{"formula": "the aqueous equilibrium [Ca(C2H5O7P2)(H2O)6]⁻ ⇌ [Ca(C2H4O7P2)(H2O)5]²⁻ + H2O + H⁺", "case": "ligand, in any protonation state: 1-hydroxyethane-1,1-diphosphonate", "xc": "r²SCAN-D4/SMD//B3LYP-D4 with no outer waters and a literature proton hydration energy", "remark": "the same calculation in ωB97M-V/SMD missed its lab check; the method's mean absolute error on like measurements is 4.0 log units", "pKa value at 25 °C": 10.7}